compound  symmetry  case  theory  result
NiCuSb2  P-3m1  (0001) slab, slab: large  BEEF-vdW, on RPBE's structures  E_ads(Cl) from BEEF-vdW -1.34 eV; adsorption energy ΔE_ads of OH calculated with the BEEF-vdW functional -0.29 eV; BEEF-vdW adsorption energy of Cl relative to that of OH -1.05 eV
Ti2CN  P4/mmm  (001) surface  BEEF-vdW, on RPBE's structures  E_ads(Cl) from BEEF-vdW -1.21 eV
Sr3Al3Si2  Cmcm  (010) surface  BEEF-vdW, on RPBE's structures  E_ads(Cl) from BEEF-vdW -2.53 eV
Ti7Sn4  R-3m  (02-21) slab  BEEF-vdW, on RPBE's structures  E_ads(Cl) from BEEF-vdW -2.55 eV
eta2-CuAl  -  (010) slab, slab: large  BEEF-vdW, on RPBE's structures  E_ads(Cl) from BEEF-vdW -1.61 eV; adsorption energy ΔE_ads of OH calculated with the BEEF-vdW functional -1.65 eV; BEEF-vdW adsorption energy of Cl relative to that of OH 0.047 eV